DFT results

When a substitutional nitrogen impurity at the tellurium site in rhombohedral GeTe (using elemental reference phases for the atomic chemical potentials) is calculated with HSE06 hybrid DFT (remark: not checked against measurements), the formation energy with Fermi level at valence band top (charge -3) is 2.68 eV.

When one Ne atom in glassy Al3O3N (most stable site in a single supercell, center 2.22 Å from the nearest unperturbed host atom, shortest guest–host distance d(Ne–O) = 2.39 Å, static) is calculated with r2SCAN+rVV10 (remark: a learned potential made the glass), the harmonic wavenumber of the guest with the glass held still (highest mode) is 310 cm-1, the harmonic wavenumber of the guest with the glass held still (2nd highest mode) is 210 cm-1 and the harmonic wavenumber of the guest with the glass held still (3rd highest mode) is 90 cm-1.

When an ordered monolayer of the carboxylic acid C5H10O2 (R-COOH → RCOO* + H*, R = butyl, H* on a surface anion) on pristine AlN(10-10) (areal density 3.24 nm⁻², 1-molecule supercell) is calculated with optB88-vdW on rev-vdW-DF2 geometries (remark: this kind of calculation missed its lab check; such changes were mostly too negative), the change in work function on coating (the step in the vacuum level, with no band bending) is -1.50 eV.

When CHOH on Cl/Mo(321) at an Cl precoverage of 7.2 atoms/nm² (A = 1.11 nm²) is calculated with RPBE//rev-vdW-DF2 (remark: the same calculation in rev-vdW-DF2 missed its lab check on clean surfaces), the formation energy (against CH4(g), H2O(g) and H2(g)) is 2.20 eV and the change in adsorption energy from the clean surface (positive if weaker) is 0.47 eV.

We ran ωB97M-V/SMD//B3LYP-D4 on Si–H bond cleavage in the silicon cluster model Si(SiH3)3-H by OH⁻ in aqueous solution (4 additional explicit H₂O, etchant at 1 mol L⁻¹, associative reaction path) (remark: this method missed its lab check) and found that its Gibbs energy barrier at 25 °C (largest rise from the reactants or any minimum reached first) is 76.1 kJ/mol, its log10 of the Eyring rate per bond in s⁻¹ (25 °C, 1 mol/L of etchant) is -0.5 and its log10 of the second-order Eyring rate constant per bond in L mol⁻¹ s⁻¹ (25 °C, dilute limit) is -0.5.

We ran HSE06 ΔSCF on an added O atom (bonded to 1 H at 0.96 Å and 1 Si at 1.68 Å with an angle of 109°; 0.9 Å into the Si from the interface) at a Si dangling bond (backed by three Si, a centre of the Pb family) with added OH (charge 0; 0.7 Å into the Si from the interface) in a stack of Si4O5N2 on Si(001) (remark: atoms' shifts narrowly missed their lab check; one small model of the interface; includes this model's interface dipole) and found that its core-level O 1s binding-energy shift (relative to the mean line inside the amorphous Si4O5N2 without the defect) is -0.93 eV.

When the reaction ZrCl4 → ZrCl3* + Cl* (dissociative adsorption) on bare wurtzite ZnO(10-10) (1.34 nm² cell) is calculated with r2SCAN+rVV10 (remark: not checked against measurements), the adsorption energy before reaction (negative if bound) is -4.16 eV and the reaction energy (from the separated reactants to the product) is -3.84 eV.

We ran TASK on r2SCAN geometries on anatase TiO2 (I41/amd) with Sn on 1.56% of the Ti sites (4.6×10²⁰ cm⁻³) (periodic array of neutral dopants, at the undoped r2SCAN lattice, no spin-orbit coupling) (remark: not checked against measurements) and found that its band velocity relative to the undoped band's (corrected for the array's band folding, conduction band, at the level that one electron per dopant would reach) is 0.99, its spectral weight kept by the unfolded band (conduction band, at the level that one electron per dopant would reach) is 97 %, its share of the band on Sn (conduction band, at the level that one electron per dopant would reach) is 0.0 % and its share of the band on the replaced atom before doping (conduction band, at the level that one electron per dopant would reach) is 1.5 %.

We ran r2SCAN+rVV10 on a slab model of the orthorhombic Pca21 Hf0.5Zr0.5O2 (101) surface (free-standing, 8 cation layers) (c-axis polarization, plane-by-plane Hf/Zr alternation, top and bottom each with 1 × (2 Cl in place of one O) per 37 Å² cell) (remark: not checked against measurements; includes the effect of the field from its faces' net charge; it may have no barrier to the lower form; only metastable) and found that its excess energy per surface area (mean of both faces, relative to the crystal and free HCl and H2O at 0 K) is 0.961 J/m², its energy relative to the bulk monoclinic (P21/c) phase and free HCl and H2O at 0 K is 314.7 meV per cation and its energy above the lowest structure found for this film is 58 meV per cation.

We ran r2SCAN molecular dynamics on one impact of a neutral 75 eV Ar atom on bare W(110) (incident along the normal, aimed at a point 0.1 Å from the highest W atom, on a line that passes 0.10 Å from W at the top and 1.48 Å from W 2.1 Å below the top, slab at 0 K, depths below the host's highest atom, negative above it) (remark: one trajectory, not a mean) and found that its distance from the projectile to its nearest atom (at 21.7 fs) is 1.52 Å, its distance from the projectile to its nearest atom (at 27.2 fs) is 2.53 Å, its distance from the projectile to its nearest atom (at 32.3 fs) is 3.49 Å, its distance from the projectile to its nearest atom (at 37.3 fs) is 4.01 Å and its distance from the projectile to its nearest atom (at 42.3 fs) is 4.50 Å.

We ran LC-ωPBE-D3(BJ)/SMD//B3LYP-D4 on the aqueous cleavage of the Sc-O bond of ScCl2(H2O)-OSc(OH)2(H2O) (a cluster model of Sc2O3) by H3PO4 (3 further explicit waters, etchant at 1 mol/L, a path on which the metal first binds the new group) (remark: this method missed its lab check; the metal has fewer neighbors than in many solids, so may react far more easily than its film; the metal may hold too few waters; ωB97M-V's barriers on metals are below measured ones; forms with a further bridge, which can be much lower, were left out) and found that its Gibbs energy barrier at 25 °C (largest rise from the reactants or any minimum reached first) is 44.3 kJ/mol and its log10 of the Eyring rate per bond in s⁻¹ (25 °C, 1 mol/L of etchant) is 5.0.

When an O atom (bonded to 1 Ga and 2 Zn; to 1 In, 1 Ga and 2 Zn without the defect; 3.80 Å from the defect) at an O vacancy holding one H (charge -1; as H on metal; the missing O was bonded to 2 In, 1 Ga and 1 Zn; nearest metals Ga at 2.1 Å, In at 2.2 Å, Zn at 2.2 Å, In at 2.4 Å and Zn at 3.2 Å) in amorphous phase of In-Ga-Zn-O with 1:3:2 cation stoichiometry is calculated with r2SCAN meta-GGA (remark: such values missed their lab check; a learned potential made the glass; it may ionize in a larger cell; metals trap two of the electrons, and in HSE06 such forms are almost never as stable as charge +1), the quadrupole coupling C_Q of ¹⁷O is 2.19 MHz and the field-gradient asymmetry η is 0.84.

We ran r2SCAN+rVV10 on zinc blende AlN with Mg on 12.5% of the cation sites and compensating vacancies on 4.17% of the N sites (stress-free, one quasi-random Al42Mg6N46 cell) and found that its mean Bader charge of Al is 2.48 e, its mean Bader charge of Mg is 1.66 e and its mean Bader charge of N is -2.48 e.

We ran ωB97M-V/SMD//B3LYP-D4 on the cleavage of the W–O bond by H3PO4 in water for the WO2(OH)-OWO2OH cluster model of WO3 (6 additional explicit water molecules, 1 M etchant, pathway in which the metal first binds the incoming group) (remark: this method missed its lab check; the vibrations don't confirm a saddle; includes the metal's uptake of water; the metal may hold too few waters; forms with a further bridge, which can be much lower, were left out) and found that its Gibbs energy of the second transition state relative to the separated reactants (W-O breaks, 25 °C) is -22.0 kJ/mol.

We ran DD-PBE0 on HSE06 geometries on a substitutional calcium impurity at the gallium site paired with a substitutional calcium impurity at the gallium site in GaN (charge -1, spin 1/2, about Cs symmetry, nucleus: N with 4 Ga at 1.93 to 1.96 Å, 2.94 Å from the atom with the most spin, mean of 2 alike) and found that its isotropic ¹⁴N hyperfine coupling a is 3.41 MHz, its axial ¹⁴N hyperfine coupling b (A∥ = a + 2b) is 2.52 MHz, its quadrupole coupling eQVzz/h of ¹⁴N is 0.28 MHz and its net spin on the atom (in its Voronoi cell) is 0.044 electrons.

When copper at an interstitial site paired with a substitutional tin impurity at the silicon site in α-quartz SiO2 (charge state 0, total spin 1/2, approximate point group C1) is calculated with PBEsol on HSE06 geometries (remark: this charge is never the stable one), the net spin on all the Cu atoms is 0.04 electrons, the net spin on all the O atoms is 0.54 electrons, the net spin on all the Si atoms is 0.02 electrons and the net spin on all the Sn atoms is 0.41 electrons.

We ran LAK on r2SCAN geometries on a Zn atom (bonded to 4 O; 3.68 Å from the defect) at an O vacancy (charge 0; the missing O was bonded to 4 In; nearest metals In at 1.7 Å, In at 2.4 Å, In at 2.5 Å, In at 2.8 Å and Zn at 3.7 Å) in amorphous In-Zn oxide (In:Zn = 2:1) (remark: such values missed their lab check; a learned potential made the glass; includes a lasting rearrangement of the glass; the sign means little, as η is near 1) and found that its quadrupole coupling C_Q of ⁶⁷Zn is -15.6 MHz.

We ran DD-PBE0 on HSE06 geometries on a substitutional fluorine impurity at the oxygen site paired with a substitutional fluorine impurity at the oxygen site in hexagonal GeO2 (charge +1, spin 1/2, about C1 symmetry, nucleus: Ge with 4 O at 1.73 to 1.74 Å, 3.39 Å from the atom with the most spin) (remark: this charge is never the stable one; the sign means little, as η is near 1) and found that its quadrupole coupling eQVzz/h of ⁷³Ge is 16.4 MHz.

We ran RPBE//rev-vdW-DF2 on the dissociation of adsorbed HCOO into adsorbed HCO and O on Ir(100) (remark: not checked against measurements) and found that its reaction energy (each species adsorbed separately) is 0.38 eV.

We ran r2SCAN meta-GGA on a Zn atom (bonded to 4 O; 2.41 Å from the defect) at interstitial H (charge -1; as H on metal; nearest metals Zn at 1.7 Å, Ga at 1.9 Å, Zn at 2.4 Å, Ga at 2.5 Å and In at 3.4 Å) in amorphous phase of In-Ga-Zn-O with 1:2:1 cation stoichiometry (remark: such values missed their lab check; a learned potential made the glass; usually not the lowest form at this charge) and found that its quadrupole coupling C_Q of ⁶⁷Zn is -16.5 MHz and its field-gradient asymmetry η is 0.67.

We ran HSE06 ΔSCF on r2SCAN+rVV10 geometries on a surface Hf atom (bonded to 5 O and F, and to Br of the adsorbate; 3.2 Å below the adsorbate-free surface's top heavy atom) beside reacted HBr (split into Br (on Hf) and H (on O)) on amorphous HfO2 with 6.7 F per nm² (coverage 0.84 per nm²) (remark: its lab check passed, but had no case like this; one small patch, and a learned potential made the glass; the surface is metastable, as it has a lower form; its calibration, in a metal, may not carry over; other products may be lower; less sure for a transition metal in a compound) and found that its core-level Hf 4f7/2 binding energy (from the vacuum level of the adsorbate-free surface, calibrated to one measured line) is 22.40 eV.

We ran r2SCAN+rVV10 on the reaction In-O + H2S → In-SH + H-O of one molecule with one In-O bond in glassy In2O3 (at one 2.32 Å bond picked for a low product, with the attacked In bonded to 5 O, and the leaving O to 4 In at angles of 90°, 105° and 135° to the bond, in the product) (remark: a learned potential made the glass; other bonds change too; the molecule falls apart with no barrier) and found that its Bader charge of the attacked In is 1.86 e, its Bader charge of the leaving O is -1.32 e, its Bader charge of the molecule's S is -0.59 e and its Bader charge of the transferred H is 0.65 e.

We ran harmonic transition-state theory on rev-vdW-DF2 on the ALD surface step RuCl2(CO)3* + H* → RuCl(CO)3* + HCl* on Ru(0001) with 9.8 nm⁻² of preadsorbed H (A = 1.02 nm²) (remark: this method missed its lab check on clean surfaces' barriers; the barrier may be too high, as the path starts above the reactants' lowest state; the barrier may be too low, as DFT didn't follow the whole path; DFT didn't follow the whole path; may be too fast, as any rise to the separated fragments isn't counted) and found that its log10 of the forward rate constant in s⁻¹ (200 °C, per site at unit coverages) is -2.2, its log10 of the forward rate constant in s⁻¹ (300 °C, per site at unit coverages) is 0.5 and its log10 of the forward rate constant in s⁻¹ (400 °C, per site at unit coverages) is 2.4.

We ran HSE06 hybrid DFT on a substitutional titanium impurity at the hafnium site paired with a substitutional aluminum impurity at the silicon site in HfSiO4 (I41/amd) (ground-state structure at each charge state q) (remark: not checked against measurements) and found that its relaxation volume (charge -1, Fermi level at the valence band top) is -1.8 Å³, its relaxation volume (charge -1, Fermi level at the conduction band bottom) is -5.7 Å³, its slope of the formation energy with tensile biaxial strain in the (001) plane (charge -1, Fermi level at the valence band top) is 125 meV/%, its slope of the formation energy with tensile strain under uniaxial stress along [100] (charge -1, Fermi level at the valence band top, minimum over orientations) is 57 meV/% and its slope of the formation energy with tensile strain under uniaxial stress along [100] (charge -1, Fermi level at the valence band top, maximum over orientations) is 62 meV/%.

When a Mn atom (in C5H5Mn; bonded to 5 C, and to Si of the surface) of the adsorbed product of the step Si-H* + MnCp2 → Si-Mn(C5H5)* + CpH on (2×1)-reconstructed Si(100) surface with each dimer atom capped by one H (coverage = 0.85/nm2) is calculated with PBEsol ΔSCF on r2SCAN+rVV10 geometries (remark: not checked against measurements; the product may have lower forms; less sure, as electrons probably drifted into a level that the hole pulls down; about the mean of a spin-split line; less sure for a transition metal in a compound), the core-level Mn 2p3/2 binding-energy shift (relative to Mn bonded to 8 C in gaseous Mn(MeCp)(CO)3) is -1.05 eV.

We ran r2SCAN ΔSCF on a Ga atom (with a share of the trapped electrons; neighbours O at 1.85, 1.90 and 1.93 Å; nearest metal Ga at 2.47 Å; 3.62 Å from the defect) at interstitial H (charge -1; as a hydroxyl; nearest metals Ga at 2.4 Å, Ga at 2.4 Å, Ga at 2.6 Å, Ga at 2.6 Å and Ga at 2.6 Å) in non-crystalline Ga2O3 (remark: not checked against measurements; a learned potential made the glass; metals trap two of the electrons; includes a lasting rearrangement of the glass; without the cell's charged background, about 0.2 eV higher per unit of positive charge) and found that its core-level Ga 2p binding-energy shift (relative to its element's mean in the defect-free film) is -0.82 eV.

When vacancy-mediated manganese diffusion in TaN (P-62m) (occupying the Ta lattice site, associated with a missing Ta atom) is calculated with r2SCAN meta-GGA (remark: this method missed its lab check; may not be converged with the cell's size), the activation energy of diffusion at a fixed vacancy concentration is 4.35 eV.

When an H atom (neighbours Zn at 1.71 Å (which has 3 O), Zn at 1.73 Å (3 O), Zn at 2.23 Å (3 O); nearest O at 2.60 and 2.81 Å) at an O vacancy holding one H (charge +1; as H on metal; the missing O was bonded to 4 Zn; nearest metals Zn at 1.9 Å, Zn at 2.0 Å, Zn at 2.1 Å, Zn at 2.1 Å and Zn at 3.5 Å) in a-InZnO (In:Zn = 1:5) is calculated with HSE06 on r2SCAN geometries (remark: such values missed their lab check, which had only other elements; a learned potential made the glass), the quadrupole coupling C_Q of ²H is 0.049 MHz and the field-gradient asymmetry η is 0.48.

We ran r2SCAN with semicore states on an O atom (bonded to 2 In and 2 Zn at 1.97 to 2.14 Å) in amorphous phase of In-Ga-Zn-O with 3:1:1 cation stoichiometry (melt-quench model no. 6, without defects) (remark: such values missed their lab check; a learned potential made the glass) and found that its quadrupole coupling C_Q of ¹⁷O is 3.16 MHz.

We ran BEEF-vdW on rev-vdW-DF2 geometries on an ordered monolayer of the phosphonic acid C11H26NO3P (R-PO(OH)2 → RPO3H* + ½ H2, R = 11-aminoundecyl) on clean silver (111) surface (areal density 3.47 nm⁻², 1-molecule supercell) (remark: this kind of calculation missed its lab check; such changes were mostly too negative) and found that its change in work function on coating is -0.98 eV.

When the recoil ejection of AlF from the surface of bare α-Al2O3(0001) treated so that O is replaced by 2 F (7.3 per nm²) (outward normal recoil of the entire AlF group, E = 8.51 eV (1 Al-O + 2 Al-F bonds to the substrate, Al depth 0.88 Å from the topmost atom), 1.37 nm² lateral cell, 0 K, 1 trajectory, ejected fragment = kicked atoms + ligands carried along − any that split off) is calculated with r2SCAN molecular dynamics, the force pulling the departing fragment back (at 8.84 fs) is 4.43 eV/Å, the force pulling the departing fragment back (at 19.64 fs) is 4.88 eV/Å, the force pulling the departing fragment back (at 33.35 fs) is 4.24 eV/Å, the force pulling the departing fragment back (at 54.24 fs) is -0.24 eV/Å, the force pulling the departing fragment back (at 77.17 fs) is 1.15 eV/Å and the force pulling the departing fragment back (at 112.55 fs) is -1.82 eV/Å.

We ran dielectric-dependent r2SCAN hybrid on r2SCAN geometries on substitutional Ni on the Si site at the C core of the basal 90° Shockley partial dislocation in SiC (P63mc) (4H polytype, Burgers vector 1/3⟨1-100⟩, line along ⟨11-20⟩, glide plane (0001), core structure: glide set, with the single-period reconstruction, one defect per 12.3 Å of line) (remark: the same calculation in r2SCAN missed its lab check in Si) and found that its binding energy to the dislocation (positive if they attract, Fermi level at mid-gap, charge 0 at the core and -1 in the bulk) is 0.72 eV.